Ba(O2)2 (P42/mnm) / DFT (r2SCAN) / formation energy: -1.17 eV per atom